Formula & Case & Theory & Remark & Result \\
\hline
Sb-doped rutile GeO$_2$ (P42/mnm) with 6.25% of the Ge sites substituted (2.2×10²¹ cm⁻³) & periodic array of neutral dopants, at the undoped r2SCAN lattice, no spin-orbit coupling & TASK on r2SCAN geometries & not checked against measurements & ε$_F$ − ε$_c$ for the undoped host with a jellium background at matched electron concentration 1.501 eV \\
2H-MoSe$_2$:Cl (P63/mmc, [Cl] = 5.0×10²⁰ cm⁻³, 1.56% of Se sites) & bulk layered crystal, periodic array of neutral dopants, at the undoped r2SCAN+rVV10 lattice, site symmetry 3m, no spin-orbit coupling & r2SCAN on r2SCAN+rVV10 geometries & not checked against measurements; another form is close in energy, and other methods may prefer it & Fermi energy measured from the bottom of the conduction band for rigid filling of the undoped host bands with as many electrons 0.110 eV; rigid-band DOS at E$_F$ of the host at the same n-type carrier concentration 7.2e+21 per eV per cm³ \\